{"formula": "monoclinic V2O5", "sg": "Cc", "case": "absolute temperature 300 K", "xc": "r²SCAN", "lattice thermal conductivity within one 100 nm grain (a) [W/(m K)]": 2.9, "lattice thermal conductivity within one 100 nm grain (b) [W/(m K)]": 1.6, "lattice thermal conductivity within one 100 nm grain (c) [W/(m K)]": 2.5}
{"formula": "monoclinic CaS2C2N2", "sg": "C2/c", "case": "absolute temperature 300 K", "xc": "r²SCAN", "lattice thermal conductivity within one 100 nm grain (a) [W/(m K)]": 1.2, "lattice thermal conductivity within one 100 nm grain (c) [W/(m K)]": 1.7}
{"formula": "monoclinic PdS2O8", "sg": "C2/m", "case": "absolute temperature 600 K", "xc": "r²SCAN+rVV10", "lattice thermal conductivity within one 100 nm grain (a) [W/(m K)]": 1.1, "lattice thermal conductivity within one 100 nm grain (b) [W/(m K)]": 0.40, "lattice thermal conductivity within one 100 nm grain (c) [W/(m K)]": 7.1}
{"formula": "Rh2(SO4)3", "sg": "R-3", "case": "at 300 K", "xc": "r²SCAN", "lattice thermal conductivity within one 100 nm grain (a) [W/(m K)]": 2.0, "lattice thermal conductivity within one 100 nm grain (b) [W/(m K)]": 2.0, "lattice thermal conductivity within one 100 nm grain (c) [W/(m K)]": 2.2}
{"formula": "NaCuC2", "sg": "P4/mmm", "case": "at 300 K", "xc": "r²SCAN", "lattice thermal conductivity within one 100 nm grain (a) [W/(m K)]": 2.1, "lattice thermal conductivity within one 100 nm grain (b) [W/(m K)]": 2.1, "lattice thermal conductivity within one 100 nm grain (c) [W/(m K)]": 35}
{"formula": "rhombohedral BaHf4P6O24", "sg": "R-3", "case": "absolute temperature 300 K", "xc": "r²SCAN", "lattice thermal conductivity within one 100 nm grain (a) [W/(m K)]": 1.1, "lattice thermal conductivity within one 100 nm grain (b) [W/(m K)]": 1.1}
{"formula": "Rb2Ni(H2P2O7)2·2H2O", "sg": "P-1", "case": "at 300 K", "xc": "r²SCAN+U", "lattice thermal conductivity within one 100 nm grain (a) [W/(m K)]": 1.3, "lattice thermal conductivity within one 100 nm grain (c) [W/(m K)]": 1.3}
{"formula": "tetragonal MgCN2", "sg": "I-42d", "case": "absolute temperature 300 K", "xc": "r²SCAN", "lattice thermal conductivity within one 100 nm grain (a) [W/(m K)]": 3.4, "lattice thermal conductivity within one 100 nm grain (b) [W/(m K)]": 3.4, "lattice thermal conductivity within one 100 nm grain (c) [W/(m K)]": 6.7}
{"formula": "Ba2YBiO6", "sg": "R-3", "case": "at 300 K", "xc": "r²SCAN", "lattice thermal conductivity within one 100 nm grain (a) [W/(m K)]": 1.3, "lattice thermal conductivity within one 100 nm grain (b) [W/(m K)]": 1.3, "lattice thermal conductivity within one 100 nm grain (c) [W/(m K)]": 1.5}
{"formula": "tetragonal AlAsO4", "sg": "I-4", "case": "absolute temperature 600 K", "xc": "r²SCAN", "lattice thermal conductivity within one 100 nm grain (a) [W/(m K)]": 6.4, "lattice thermal conductivity within one 100 nm grain (b) [W/(m K)]": 6.4, "lattice thermal conductivity within one 100 nm grain (c) [W/(m K)]": 3.8}
{"formula": "Cu2CoF6", "sg": "Cc", "case": "at 300 K", "xc": "r²SCAN+U", "lattice thermal conductivity within one 100 nm grain (a) [W/(m K)]": 1.4, "lattice thermal conductivity within one 100 nm grain (b) [W/(m K)]": 1.3, "lattice thermal conductivity within one 100 nm grain (c) [W/(m K)]": 0.94}
{"formula": "monoclinic CoMgP4O12", "sg": "C2/c", "case": "absolute temperature 600 K", "xc": "r²SCAN+U", "lattice thermal conductivity within one 100 nm grain (b) [W/(m K)]": 1.7}
{"formula": "KNiAl2(PO4)3·2H2O", "sg": "C2/c", "case": "at 300 K", "xc": "r²SCAN+U", "lattice thermal conductivity within one 100 nm grain (a) [W/(m K)]": 1.7}
{"formula": "triclinic Ba2C4O4N4", "sg": "P-1", "case": "absolute temperature 300 K", "xc": "r²SCAN", "lattice thermal conductivity within one 100 nm grain (a) [W/(m K)]": 1.1, "lattice thermal conductivity within one 100 nm grain (c) [W/(m K)]": 0.66}
{"formula": "orthorhombic NaBC4O8", "sg": "Cmcm", "case": "absolute temperature 300 K", "xc": "r²SCAN", "lattice thermal conductivity within one 100 nm grain (a) [W/(m K)]": 1.1, "lattice thermal conductivity within one 100 nm grain (c) [W/(m K)]": 1.3}
{"formula": "hexagonal K2CaSi2O8C", "sg": "P6322", "case": "absolute temperature 300 K", "xc": "r²SCAN", "lattice thermal conductivity within one 100 nm grain (a) [W/(m K)]": 2.7, "lattice thermal conductivity within one 100 nm grain (b) [W/(m K)]": 2.7, "lattice thermal conductivity within one 100 nm grain (c) [W/(m K)]": 1.3}
{"formula": "trigonal Ca10P6O24Se", "sg": "P-3", "case": "absolute temperature 300 K", "xc": "r²SCAN", "lattice thermal conductivity within one 100 nm grain (c) [W/(m K)]": 1.6}
{"formula": "RbVO3", "sg": "Pbcm", "case": "at 300 K", "xc": "r²SCAN", "lattice thermal conductivity within one 100 nm grain (a) [W/(m K)]": 0.70, "lattice thermal conductivity within one 100 nm grain (b) [W/(m K)]": 1.1, "lattice thermal conductivity within one 100 nm grain (c) [W/(m K)]": 2.4}
{"formula": "rhombohedral SrBa2B6O12", "sg": "R-3c", "case": "absolute temperature 300 K", "xc": "r²SCAN", "lattice thermal conductivity within one 100 nm grain (a) [W/(m K)]": 1.7, "lattice thermal conductivity within one 100 nm grain (b) [W/(m K)]": 1.7, "lattice thermal conductivity within one 100 nm grain (c) [W/(m K)]": 1.4}
{"formula": "talc (Mg3Si4O12H2)", "sg": "P-1", "case": "absolute temperature 300 K", "xc": "r²SCAN+rVV10", "lattice thermal conductivity within one 100 nm grain (a) [W/(m K)]": 18, "lattice thermal conductivity within one 100 nm grain (b) [W/(m K)]": 18, "lattice thermal conductivity within one 100 nm grain (c) [W/(m K)]": 1.7}
{"formula": "orthorhombic SnO4Se", "sg": "Ima2", "case": "absolute temperature 300 K", "xc": "r²SCAN", "lattice thermal conductivity within one 100 nm grain (a) [W/(m K)]": 3.0, "lattice thermal conductivity within one 100 nm grain (b) [W/(m K)]": 1.2, "lattice thermal conductivity within one 100 nm grain (c) [W/(m K)]": 2.0}
{"formula": "tetragonal SrCu2B2O6", "sg": "I-42m", "case": "absolute temperature 300 K", "xc": "r²SCAN", "lattice thermal conductivity within one 100 nm grain (a) [W/(m K)]": 2.3, "lattice thermal conductivity within one 100 nm grain (b) [W/(m K)]": 2.3, "lattice thermal conductivity within one 100 nm grain (c) [W/(m K)]": 1.1}
{"formula": "monoclinic NaBS2O8", "sg": "P2/c", "case": "absolute temperature 300 K", "xc": "r²SCAN", "lattice thermal conductivity within one 100 nm grain (a) [W/(m K)]": 0.79, "lattice thermal conductivity within one 100 nm grain (c) [W/(m K)]": 2.8}
{"formula": "Cu3GeO2(PO4)2", "sg": "P21/m", "case": "at 300 K", "xc": "r²SCAN", "lattice thermal conductivity within one 100 nm grain (a) [W/(m K)]": 2.4, "lattice thermal conductivity within one 100 nm grain (b) [W/(m K)]": 2.4, "lattice thermal conductivity within one 100 nm grain (c) [W/(m K)]": 1.8}
{"formula": "orthorhombic SnSbO4", "sg": "Cmmm", "case": "absolute temperature 300 K", "xc": "r²SCAN", "lattice thermal conductivity within one 100 nm grain (a) [W/(m K)]": 4.5, "lattice thermal conductivity within one 100 nm grain (b) [W/(m K)]": 5.0, "lattice thermal conductivity within one 100 nm grain (c) [W/(m K)]": 6.7}
{"formula": "monoclinic CdK2P2O7", "sg": "C2/c", "case": "absolute temperature 300 K", "xc": "r²SCAN", "lattice thermal conductivity within one 100 nm grain (a) [W/(m K)]": 1.4, "lattice thermal conductivity within one 100 nm grain (b) [W/(m K)]": 1.3, "lattice thermal conductivity within one 100 nm grain (c) [W/(m K)]": 1.4}
{"formula": "Y2Mo4O15", "sg": "P21/c", "case": "at 300 K", "xc": "r²SCAN", "lattice thermal conductivity within one 100 nm grain (a) [W/(m K)]": 1.2, "lattice thermal conductivity within one 100 nm grain (b) [W/(m K)]": 1.4, "lattice thermal conductivity within one 100 nm grain (c) [W/(m K)]": 1.1}
{"formula": "monoclinic TiS2O6", "sg": "P21/c", "case": "absolute temperature 300 K", "xc": "r²SCAN+U", "lattice thermal conductivity within one 100 nm grain (a) [W/(m K)]": 2.4, "lattice thermal conductivity within one 100 nm grain (b) [W/(m K)]": 1.9, "lattice thermal conductivity within one 100 nm grain (c) [W/(m K)]": 1.2}
{"formula": "monoclinic Be2KB3O7", "sg": "C2/c", "case": "absolute temperature 300 K", "xc": "r²SCAN", "lattice thermal conductivity within one 100 nm grain (a) [W/(m K)]": 4.8, "lattice thermal conductivity within one 100 nm grain (b) [W/(m K)]": 4.3, "lattice thermal conductivity within one 100 nm grain (c) [W/(m K)]": 2.3}
{"formula": "calcite CaCO3", "sg": "R-3c", "case": "absolute temperature 300 K", "xc": "r²SCAN", "lattice thermal conductivity within one 100 nm grain (a) [W/(m K)]": 3.2, "lattice thermal conductivity within one 100 nm grain (b) [W/(m K)]": 3.2, "lattice thermal conductivity within one 100 nm grain (c) [W/(m K)]": 3.4}
{"formula": "cuprorivaite (CuCaSi4O10)", "case": "absolute temperature 300 K", "xc": "r²SCAN", "lattice thermal conductivity within one 100 nm grain (a) [W/(m K)]": 2.6, "lattice thermal conductivity within one 100 nm grain (b) [W/(m K)]": 2.6, "lattice thermal conductivity within one 100 nm grain (c) [W/(m K)]": 1.1}
{"formula": "hexagonal Sr5O13P3", "sg": "P63/m", "case": "absolute temperature 300 K", "xc": "r²SCAN", "lattice thermal conductivity within one 100 nm grain (a) [W/(m K)]": 1.0, "lattice thermal conductivity within one 100 nm grain (b) [W/(m K)]": 1.0, "lattice thermal conductivity within one 100 nm grain (c) [W/(m K)]": 1.2}